| formula | symmetry | case | functional | remark | result |
|---|---|---|---|---|---|
| Ba<sub>4</sub>AsSe<sub>2</sub>I | #10 | - | PET-MAD-S 1.6+D3(BJ) (machine-learned potential) | - | formation energy -2.1 eV per atom |
| Mg<sub>2</sub>CdTeO<sub>6</sub> | #146 | - | SevenNet-l3i5+D3(BJ) (machine-learned potential) | - | elastic constant C44 45.31 GPa; Poisson's ratio (Hill average) 0.318; longitudinal speed of sound in a polycrystal 6.100 km/s; transverse speed of sound in a polycrystal 3.151 km/s; elastic Debye temperature 463.5 K |
| FeZn<sub>2</sub>Cu | #123 | - | PET-OMat-S (machine-learned potential) | without LO-TO splitting | highest zone-center phonon 243 cm⁻¹ |
| HfTe<sub>2</sub> | #166 | - | rVV10 | - | volume 32 Å³ per atom |
| AgGaSiSe<sub>4</sub> | #82 | - | r2SCAN | - | volume 25 Å³ per atom |
| La<sub>3</sub>AlC | #221 | - | r2SCAN | - | lowest optical phonon at the zone centre (negative if imaginary) -257.1 cm⁻¹ |
| Zr2Ni2AlSb | I-42d | - | HSE06 | - | calculated band gap 0.7 eV |
| Ag<sub>2</sub>AlBS<sub>4</sub> | #82 | - | r2SCAN | without LO-TO splitting | highest zone-center phonon 603 cm⁻¹ |
| KNaRbIrH<sub>6</sub> | #216 | - | PBEsol | without LO-TO splitting | highest zone-center phonon 2188 cm⁻¹ |
| MoFe<sub>3</sub> | #139 | - | r2SCAN | doubtful: it relaxed to a cell whose proportions differ from the given one's by over 8% | density of states within about 0.2 eV of the Fermi level 0.704 states/eV per atom; mean Fermi velocity 3.962 10⁵ m/s; spin polarisation near the Fermi level -8.84 %; elastic constant C11 167.4 GPa; elastic constant C12 321.3 GPa; elastic constant C13 120.8 GPa |
| LiGaS2 | I-42d | on the lattice of LiAlS2 | r2SCAN | - | mean distance to the nearest neighbour 2.314 Å; mean distance from the Ga site to its 4 nearest neighbours 2.279 Å |
| MgIn<sub>2</sub>HfO<sub>6</sub> | #146 | - | SevenNet-l3i5 (machine-learned potential) | - | shear modulus (Hill average) 63.92 GPa; Young's modulus (Hill average) 167.9 GPa; elastic constant C11 259.1 GPa; elastic constant C12 128.1 GPa; elastic constant C13 96.15 GPa; elastic constant C33 206.8 GPa |